## Lu2Zr2O7 (C2/m), (111) surface
r²SCAN+rVV10 results
ionisation energy: 6.37 eV